{"formula": "monoclinic Al13Fe4", "case": "(001)-oriented surface", "xc": "RPBE", "DFT-RPBE adsorption energy E_ads of O [eV]": -1.97, "adsorption energy of CO calculated with the RPBE functional [eV]": -1.94, "O adsorption energy minus CO adsorption energy (RPBE) [eV]": -0.04}
{"formula": "LuNbSi", "sg": "P4/nmm", "case": "(102) surface, slab: large", "xc": "RPBE", "DFT-RPBE adsorption energy E_ads of O [eV]": -2.875}
{"formula": "trigonal Ni2MgLaSi2", "sg": "P-3m1", "case": "(10-12)-oriented surface", "xc": "RPBE", "DFT-RPBE adsorption energy E_ads of O [eV]": -1.59, "adsorption energy of OH calculated with the RPBE functional [eV]": -0.94, "O adsorption energy minus OH adsorption energy (RPBE) [eV]": -0.65}
{"formula": "monoclinic ThCu2K2S4", "sg": "C2/m", "case": "(001)-oriented surface", "xc": "RPBE", "DFT-RPBE adsorption energy E_ads of O [eV]": 1.68, "adsorption energy of CO calculated with the RPBE functional [eV]": -0.13, "O adsorption energy minus CO adsorption energy (RPBE) [eV]": 1.81}
{"formula": "Ni3Sn", "sg": "Pmmn", "case": "(001) surface", "xc": "RPBE", "DFT-RPBE adsorption energy E_ads of O [eV]": 0.69, "adsorption energy of OH calculated with the RPBE functional [eV]": 0.48, "O adsorption energy minus OH adsorption energy (RPBE) [eV]": 0.20}
{"formula": "cubic Pt2TiMg", "sg": "Fm-3m", "case": "(110)-oriented surface", "xc": "RPBE", "DFT-RPBE adsorption energy E_ads of O [eV]": -1.02}
{"formula": "ZrFe10Si2", "sg": "Immm", "case": "(100) surface", "xc": "RPBE", "DFT-RPBE adsorption energy E_ads of O [eV]": -1.596}
{"formula": "Ti3ZnC2", "sg": "P63/mmc", "case": "(0001) surface", "xc": "RPBE", "DFT-RPBE adsorption energy E_ads of O [eV]": -3.06}
{"formula": "orthorhombic GaHfGe", "sg": "Cmcm", "case": "(010)-oriented surface, slab: large", "xc": "RPBE", "DFT-RPBE adsorption energy E_ads of O [eV]": -0.145}
{"formula": "AgGaTe2", "sg": "I-42d", "case": "(110) surface", "xc": "RPBE", "DFT-RPBE adsorption energy E_ads of O [eV]": 1.36, "adsorption energy of CO calculated with the RPBE functional [eV]": -0.02, "O adsorption energy minus CO adsorption energy (RPBE) [eV]": 1.38}
{"formula": "orthorhombic Pd3Fe2", "sg": "Cmcm", "case": "(001)-oriented surface", "xc": "RPBE", "DFT-RPBE adsorption energy E_ads of O [eV]": 0.052}
{"formula": "orthorhombic WScB3", "sg": "Cmcm", "case": "(131)-oriented surface", "xc": "RPBE", "DFT-RPBE adsorption energy E_ads of O [eV]": -2.29, "adsorption energy of CO calculated with the RPBE functional [eV]": -1.58, "O adsorption energy minus CO adsorption energy (RPBE) [eV]": -0.71}
{"formula": "TiTa4W3", "sg": "Pmmm", "case": "(001) surface", "xc": "RPBE", "DFT-RPBE adsorption energy E_ads of O [eV]": -2.793}
{"formula": "hexagonal InPdY", "sg": "P-62m", "case": "(11-21)-oriented surface, slab: large", "xc": "RPBE", "DFT-RPBE adsorption energy E_ads of O [eV]": -2.022}
{"formula": "orthorhombic thorium sesquiselenide", "sg": "Pnma", "case": "(100)-oriented surface, slab: large", "xc": "RPBE", "DFT-RPBE adsorption energy E_ads of O [eV]": -3.223}
{"formula": "hexagonal ZnAgZr", "sg": "P6_3/mmc", "xc": "RPBE", "remark": "−1.93 eV on another face", "DFT-RPBE adsorption energy E_ads of O [eV]": -1.65}